Calculated properties

When post-perovskite magnesium metagermanate (-2% (010) biaxial strain) is calculated with PBEsol, the energy relative to the unstrained cell is 10.90 meV/atom and the mean in-plane stress, positive in tension is -9.884 GPa.
When CdSnO3 (space group P21/m) (-2.25% uniaxial strain along [010]) is calculated with PBEsol, the energy relative to the unstrained cell is 4.102 meV/atom and the uniaxial stress, positive in tension is -3.939 GPa.